Calculated properties

Task: estimate the r2SCAN meta-GGA result for GaInCu2S4 (I-4).
Answer: E_f -0.67 eV per atom

Q: What does r2SCAN meta-GGA give for MnHo4S7 (Cm)?
A: The mass per unit volume is 6.01 g/cc and the energy relative to competing phases is 32 meV/atom.

Q: What does DFT (PBE) give for Ti6CSb2N (Fm-3m)?
A: The average volume per atom is 15.1 Å^3/atom.

Q: What does r2SCAN+U give for CuCoO5P (C2/c)?
A: The E_f is -1.64 eV per atom.

Task: estimate the r2SCAN+rVV10 result for NbOCl2 (C2).
Answer: E_f -2.13 eV per atom
In experiments on NbOCl2 (C2), the formation enthalpy is -185.1 kcal/mol (298 K).

Q: What does DFT (PBE) give for InPt2Hf2 (P4/mbm)?
A: The E_f is -0.91 eV per atom.

Task: estimate the PBE+U result for FeSbO4 (Cm).
Answer: average volume per atom 11.6 Å^3/atom

Task: estimate the r2SCAN meta-GGA result for Fe2CeSi2 (I4/mmm) (non-spin-polarized).
Answer: mass per unit volume 6.78 g/cc, cohesion energy 4.99 eV per atom and DOS at EF 0.979 per eV per atom